Relaxed structures from a DFT study of these cases:
- interstitial Cl in NbB2 (P6/mmm)
- a neutral B vacancy in NbB2 (P6/mmm)
- Cl trapped at a vacancy of B in NbB2 (P6/mmm)
- a neutral Nb vacancy in NbB2 (P6/mmm)
- Cl trapped at a vacancy of Nb in NbB2 (P6/mmm)
- Cl migration by the interstitial mechanism in NbB2 (P6/mmm)

They can include metastable forms, forms that only their symmetry keeps from distorting, and reference structures, such as a clean host or a free molecule. Many lattices were held, and may come from another functional. Learned potentials proposed many of the starting structures, and made any amorphous part.

A supercell (128 B and 63 Nb atoms), relaxed in r2SCAN:
191
Lattice="6.2285 -10.788 0 -6.2285 -10.788 0 0 0 -13.3528" pbc="T T T"
B 0 -19.814 -11.735
B -0.001 -17.996 -11.689
B -1.556 -17.084 -11.681
B 1.554 -17.084 -11.681
B -1.559 -15.283 -11.685
B 1.557 -15.283 -11.685
B -3.115 -14.38 -11.68
B -0.001 -14.384 -11.685
B 3.114 -14.38 -11.68
B -3.128 -12.578 -11.687
B -0.001 -12.585 -11.682
B 3.126 -12.578 -11.687
B -4.703 -11.668 -11.734
B -1.56 -11.685 -11.681
B 1.56 -11.685 -11.681
B 4.702 -11.668 -11.734
B -4.703 -9.907 -11.734
B -1.561 -9.89 -11.681
B 1.56 -9.89 -11.681
B 4.702 -9.907 -11.734
B -3.128 -8.997 -11.687
B -0.001 -8.99 -11.682
B 3.126 -8.997 -11.687
B -3.115 -7.195 -11.68
B -0.001 -7.191 -11.685
B 3.114 -7.195 -11.68
B -1.559 -6.292 -11.685
B 1.557 -6.292 -11.685
B -1.556 -4.491 -11.681
B 1.554 -4.491 -11.681
B -0.001 -3.579 -11.689
B -0.001 -1.761 -11.735
Nb 0 -16.191 -10.02
Nb -1.563 -13.483 -10.017
Nb 1.562 -13.482 -10.017
Nb 4.669 -13.486 -10.015
Nb -3.111 -10.788 -10.013
Nb -0.001 -10.787 -10.008
Nb 3.11 -10.788 -10.012
Nb -4.67 -8.089 -10.014
Nb -1.563 -8.092 -10.017
Nb 1.562 -8.092 -10.017
Nb 4.669 -8.089 -10.015
Nb -3.115 -5.393 -10.014
Nb -0.001 -5.384 -10.02
Nb 3.114 -5.393 -10.014
Nb 1.559 -2.697 -10.014
Nb -0.001 0.001 -10.021
B -0.001 -17.98 -8.352
B -4.672 -11.686 -8.351
B 4.671 -11.686 -8.351
B -4.672 -9.889 -8.351
B 4.671 -9.889 -8.351
B -0.001 -3.595 -8.352
B -0.001 -19.777 -8.349
B -1.558 -17.082 -8.347
B 1.557 -17.082 -8.347
B -1.558 -15.282 -8.348
B 1.557 -15.282 -8.348
B -3.116 -14.384 -8.347
B -0.001 -14.384 -8.346
B 3.115 -14.384 -8.347
B -3.116 -12.585 -8.35
B -0.001 -12.584 -8.347
B 3.115 -12.585 -8.35
B -1.558 -11.687 -8.347
B 1.557 -11.687 -8.347
B -1.558 -9.888 -8.347
B 1.557 -9.888 -8.347
B -3.116 -8.99 -8.35
B -0.001 -8.991 -8.347
B 3.115 -8.989 -8.35
B -3.116 -7.191 -8.347
B -0.001 -7.191 -8.346
B 3.115 -7.191 -8.347
B -1.558 -6.293 -8.348
B 1.557 -6.293 -8.348
B -1.558 -4.493 -8.347
B 1.557 -4.493 -8.347
B -0.001 -1.798 -8.349
Nb -1.557 -18.875 -6.676
Nb 1.555 -18.875 -6.677
Nb -0.001 -16.183 -6.676
Nb -1.558 -13.485 -6.676
Nb 1.557 -13.485 -6.676
Nb -3.117 -10.787 -6.676
Nb -0.001 -10.788 -6.676
Nb 3.116 -10.787 -6.677
Nb -1.558 -8.09 -6.676
Nb 1.557 -8.09 -6.676
Nb -3.115 -5.394 -6.676
Nb -0.001 -5.392 -6.676
Nb 3.114 -5.393 -6.676
Nb -1.557 -2.7 -6.676
Nb 1.556 -2.7 -6.677
Nb -0.001 0.001 -6.676
B -0.001 -19.777 -5.004
B -0.001 -17.98 -5.001
B -1.558 -17.082 -5.006
B 1.557 -17.082 -5.006
B -1.558 -15.282 -5.005
B 1.557 -15.282 -5.005
B -3.116 -14.384 -5.006
B -0.001 -14.384 -5.007
B 3.115 -14.384 -5.006
B -3.116 -12.586 -5.003
B -0.001 -12.584 -5.006
B 3.114 -12.585 -5.003
B -4.672 -11.686 -5.002
B -1.558 -11.687 -5.006
B 1.557 -11.687 -5.006
B 4.671 -11.686 -5.002
B -4.672 -9.889 -5.002
B -1.558 -9.888 -5.006
B 1.557 -9.888 -5.006
B 4.671 -9.889 -5.002
B -3.116 -8.989 -5.003
B -0.001 -8.991 -5.006
B 3.115 -8.99 -5.003
B -3.116 -7.191 -5.006
B -0.001 -7.191 -5.007
B 3.115 -7.191 -5.006
B -1.558 -6.293 -5.005
B 1.557 -6.293 -5.005
B -1.558 -4.493 -5.006
B 1.557 -4.493 -5.006
B -0.001 -3.595 -5.001
B 0 -1.798 -5.004
Nb -0.001 -16.191 -3.333
Nb -1.563 -13.483 -3.336
Nb 1.562 -13.482 -3.336
Nb 4.669 -13.486 -3.339
Nb -3.111 -10.787 -3.34
Nb -0.001 -10.787 -3.344
Nb 3.11 -10.788 -3.34
Nb -4.67 -8.089 -3.338
Nb -1.563 -8.092 -3.336
Nb 1.562 -8.092 -3.336
Nb 4.669 -8.089 -3.339
Nb -3.115 -5.393 -3.339
Nb 0 -5.384 -3.333
Nb 3.114 -5.393 -3.339
Nb 1.559 -2.697 -3.338
Nb -0.001 0.001 -3.332
B -0.001 -17.996 -1.664
B -1.556 -17.084 -1.672
B 1.554 -17.084 -1.672
B -1.559 -15.283 -1.668
B 1.558 -15.283 -1.668
B -3.115 -14.38 -1.673
B -0.001 -14.384 -1.668
B 3.114 -14.38 -1.673
B -3.128 -12.578 -1.666
B -0.001 -12.585 -1.67
B 3.126 -12.578 -1.666
B -1.561 -11.685 -1.672
B 1.559 -11.685 -1.672
B -1.561 -9.89 -1.672
B 1.559 -9.89 -1.672
B -3.128 -8.997 -1.666
B -0.001 -8.99 -1.67
B 3.127 -8.997 -1.666
B -3.115 -7.195 -1.673
B -0.001 -7.191 -1.668
B 3.114 -7.195 -1.673
B -1.559 -6.292 -1.668
B 1.557 -6.292 -1.668
B -1.556 -4.491 -1.672
B 1.554 -4.491 -1.672
B -0.001 -3.579 -1.664
B -0.001 -19.814 -1.618
B -4.703 -11.668 -1.619
B 4.702 -11.668 -1.619
B -4.703 -9.907 -1.619
B 4.702 -9.907 -1.619
B -0.001 -1.761 -1.618
Nb -0.001 -16.186 0
Nb -4.677 -13.469 0
Nb -1.56 -13.483 0
Nb 1.558 -13.483 0
Nb 4.676 -13.469 0
Nb -3.13 -10.787 0
Nb -0.001 -10.788 0
Nb 3.129 -10.787 0
Nb -4.677 -8.106 0
Nb -1.559 -8.092 0
Nb 1.558 -8.091 0
Nb 4.676 -8.106 0
Nb -3.115 -5.394 0
Nb -0.001 -5.388 0
Nb 3.114 -5.393 0

A supercell (128 B, 1 Cl and 63 Nb atoms), relaxed in r2SCAN:
192
Lattice="6.2285 -10.788 0 -6.2285 -10.788 0 0 0 -13.3528" pbc="T T T"
Nb -1.569 -13.475 -13.35
Nb 1.567 -13.475 -13.35
Nb -4.669 -13.426 -13.351
Nb -3.099 -10.782 -13.351
Nb -0.001 -10.788 -13.35
Nb 3.097 -10.782 -13.351
Nb -4.679 -8.118 -13.351
Nb -1.554 -8.083 -13.351
Nb 1.552 -8.083 -13.351
Nb 4.677 -8.118 -13.351
Nb -3.129 -5.423 -13.351
Nb 3.128 -5.423 -13.351
Cl -0.001 -0.738 -13.351
Nb -0.001 -16.194 -13.35
Nb 4.668 -13.426 -13.35
Nb -0.001 -5.364 -13.35
B -0.001 -19.823 -11.696
B -0.001 -18.004 -11.68
B -1.556 -17.09 -11.678
B 1.555 -17.09 -11.678
B -1.56 -15.284 -11.684
B 1.558 -15.284 -11.684
B -3.124 -14.37 -11.683
B -0.001 -14.387 -11.685
B 3.122 -14.37 -11.682
B -0.001 -12.586 -11.675
B -1.554 -11.684 -11.668
B 1.552 -11.684 -11.668
B -4.68 -9.906 -11.67
B -1.558 -9.888 -11.672
B 1.556 -9.887 -11.672
B 4.679 -9.906 -11.67
B -3.119 -8.996 -11.671
B -0.001 -8.986 -11.678
B 3.117 -8.996 -11.671
B -3.113 -7.196 -11.674
B -0.001 -7.18 -11.683
B 3.112 -7.196 -11.674
B -1.557 -6.283 -11.682
B 1.555 -6.283 -11.682
B -1.554 -4.472 -11.681
B 1.553 -4.472 -11.682
B -0.001 -3.563 -11.662
B -3.108 -12.572 -11.65
B 3.107 -12.572 -11.65
B -4.622 -11.666 -11.533
B 4.621 -11.667 -11.533
B -0.001 -1.809 -11.423
Nb -0.001 -16.198 -10.025
Nb 3.114 -16.179 -10.011
Nb -1.551 -13.491 -10.002
Nb 1.549 -13.491 -10.001
Nb -3.09 -10.791 -9.966
Nb -0.001 -10.782 -10
Nb 3.088 -10.792 -9.966
Nb -4.667 -8.087 -9.997
Nb -1.561 -8.09 -10.012
Nb 1.559 -8.091 -10.011
Nb 4.666 -8.087 -9.997
Nb -0.001 -5.408 -9.993
Nb 3.113 -5.391 -10.011
Nb -0.001 -21.567 -9.94
Nb -4.656 -13.502 -9.945
Nb 4.654 -13.503 -9.945
B -0.001 -19.766 -8.326
B -0.001 -17.974 -8.345
B -1.559 -17.081 -8.343
B 1.557 -17.081 -8.343
B -1.554 -15.288 -8.342
B 1.552 -15.288 -8.342
B -3.104 -14.395 -8.327
B -0.001 -14.39 -8.337
B 3.103 -14.395 -8.327
B -3.104 -12.589 -8.33
B -0.001 -12.588 -8.342
B 3.102 -12.589 -8.33
B -4.666 -11.688 -8.317
B -1.549 -11.688 -8.335
B 1.547 -11.688 -8.335
B 4.664 -11.688 -8.317
B -4.665 -9.881 -8.327
B -1.549 -9.881 -8.33
B 1.548 -9.881 -8.33
B 4.663 -9.881 -8.327
B -3.108 -8.982 -8.339
B -0.001 -8.986 -8.335
B 3.107 -8.982 -8.339
B -3.115 -7.188 -8.345
B -0.001 -7.189 -8.338
B 3.113 -7.188 -8.345
B -1.559 -6.296 -8.345
B 1.558 -6.296 -8.345
B -1.563 -4.505 -8.331
B 1.562 -4.505 -8.331
B -0.001 -3.605 -8.334
B -0.001 -1.802 -8.306
Nb -0.001 -21.566 -6.674
Nb -1.557 -18.869 -6.674
Nb 1.556 -18.869 -6.674
Nb -0.001 -16.186 -6.673
Nb -4.661 -13.493 -6.674
Nb -1.552 -13.488 -6.674
Nb 1.55 -13.488 -6.674
Nb 4.659 -13.493 -6.674
Nb -3.106 -10.78 -6.675
Nb -0.001 -10.799 -6.673
Nb 3.105 -10.78 -6.674
Nb -1.554 -8.081 -6.674
Nb 1.553 -8.081 -6.674
Nb -3.114 -5.405 -6.674
Nb -0.001 -5.396 -6.674
Nb 3.113 -5.405 -6.674
B -0.001 -19.766 -5.021
B -0.001 -17.975 -5.003
B -1.559 -17.081 -5.005
B 1.558 -17.081 -5.005
B -1.554 -15.288 -5.006
B 1.552 -15.288 -5.006
B -3.104 -14.395 -5.021
B -0.001 -14.39 -5.011
B 3.103 -14.395 -5.021
B -3.104 -12.589 -5.018
B -0.001 -12.588 -5.005
B 3.103 -12.589 -5.018
B -4.665 -11.688 -5.031
B -1.549 -11.688 -5.013
B 1.548 -11.688 -5.013
B 4.664 -11.688 -5.031
B -4.665 -9.881 -5.021
B -1.549 -9.881 -5.018
B 1.548 -9.881 -5.018
B 4.663 -9.881 -5.021
B -3.108 -8.982 -5.009
B -0.001 -8.985 -5.013
B 3.107 -8.982 -5.009
B -3.114 -7.188 -5.003
B -0.001 -7.189 -5.01
B 3.113 -7.188 -5.003
B -1.559 -6.296 -5.003
B 1.558 -6.296 -5.003
B -1.563 -4.505 -5.017
B 1.562 -4.505 -5.017
B -0.001 -3.605 -5.014
B -0.001 -1.802 -5.043
Nb -0.001 -21.567 -3.407
Nb -4.656 -13.503 -3.404
Nb 4.655 -13.503 -3.403
Nb -3.09 -10.791 -3.38
Nb 3.088 -10.791 -3.381
Nb -4.667 -8.087 -3.351
Nb 4.665 -8.087 -3.35
Nb -0.001 -5.408 -3.356
Nb -0.001 -16.199 -3.325
Nb 3.114 -16.179 -3.338
Nb -1.551 -13.491 -3.346
Nb 1.549 -13.491 -3.346
Nb -0.001 -10.782 -3.349
Nb -1.561 -8.091 -3.337
Nb 1.559 -8.091 -3.337
Nb 3.113 -5.391 -3.338
B 0 -1.81 -1.926
B -4.622 -11.667 -1.815
B 4.621 -11.667 -1.815
B -0.001 -19.822 -1.652
B -0.001 -18.003 -1.668
B -1.556 -17.09 -1.67
B 1.554 -17.09 -1.67
B -1.559 -15.284 -1.664
B 1.558 -15.284 -1.664
B -3.123 -14.37 -1.666
B -0.001 -14.387 -1.663
B 3.122 -14.37 -1.666
B -3.108 -12.573 -1.698
B -0.001 -12.586 -1.673
B 3.107 -12.572 -1.698
B -1.553 -11.684 -1.68
B 1.552 -11.684 -1.68
B -4.68 -9.906 -1.678
B -1.557 -9.887 -1.676
B 1.556 -9.887 -1.676
B 4.678 -9.906 -1.678
B -3.119 -8.996 -1.677
B -0.001 -8.986 -1.67
B 3.117 -8.996 -1.677
B -3.113 -7.196 -1.674
B -0.001 -7.179 -1.665
B 3.112 -7.196 -1.674
B -1.557 -6.282 -1.666
B 1.555 -6.283 -1.666
B -1.554 -4.472 -1.666
B 1.553 -4.472 -1.667
B -0.001 -3.562 -1.686
